First-principles data

Within DFT-HSE06, CsBaP (P4/nmm) is found to have a calculated energy band gap of 1.58 eV.

CrSeTe (P3m1) was studied in PBEsol+SOC, where its electronic DOS in a window of about ±0.2 eV centered on the Fermi energy equals 0.542 states/eV per atom, its max. atomic spin moment ms equals 2.651 μ_B and its maximum on-site orbital magnetic moment (absolute value) equals 0.007 μ_B.